First-principles data

Zr$_3$PbO$_2$ (C2/m); r2SCAN; calculated band gap 0.0 eV
K18BiP5 (Cm); HSE06 with spin-orbit coupling; calculated band gap 0.4 eV
BiPt$_2$Y$_5$ (Amm2); r2SCAN; calculated band gap 0.0 eV
Fe$_6$Bi$_5$CsO$_{17}$ (C2); HSE06; calculated band gap 3.4 eV
BiInBa (P3m1); r2SCAN+rVV10; calculated band gap 0.5 eV
IrThRb$_2$O$_6$ (R3); HSE06; calculated band gap 2.1 eV
Au4ZrO4 (R-3m); r2SCAN (remark: without spin-orbit coupling); calculated band gap 0.1 eV
AlBN$_2$ (P2$_1$); r2SCAN; calculated band gap 2.6 eV
PoTeSe (P3m1); rev-vdW-DF2; calculated band gap 0.3 eV
Ge$_2$Te (R-3m); r2SCAN+rVV10; calculated band gap 0.0 eV
Ru$_4$Mn$_5$Nb (Cmmm); r2SCAN; calculated band gap 0.0 eV
Li$_4$AsN$_3$ (Ibca); HSE06; calculated band gap 4.5 eV
CrSe (I4/mmm); HSE06; calculated band gap 0.9 eV
PaInO$_4$ (P2/c); r2SCAN; calculated band gap 3.4 eV
WMg$_2$Se$_5$ (P1); r2SCAN+rVV10; calculated band gap 0.5 eV
Tc$_3$Li$_6$N$_6$HF$_2$ (P6$_3$/mcm); HSE06; calculated band gap 1.4 eV
SrNaSb (Pnma); HSE06; calculated band gap 1.7 eV
Fe$_2$MgO$_4$ (R-3m); HSE06; calculated band gap 3.3 eV
VPdAs (P-62m); r2SCAN; calculated band gap 0.0 eV
MoNbLiB$_6$ (P-6m2); r2SCAN; calculated band gap 0.0 eV
Zr$_5$Mn$_2$O$_{12}$ (P-1); r2SCAN+U; calculated band gap 3.0 eV
Mo$_7$V$_4$NbLi$_2$N$_{16}$ (Amm2); r2SCAN; calculated band gap 0.0 eV
Au$_3$LaS$_3$ (Fddd); r2SCAN+rVV10; calculated band gap 1.1 eV
RbPO3 (P212121); an optimally tuned hybrid with spin-orbit coupling; calculated band gap 9.5 eV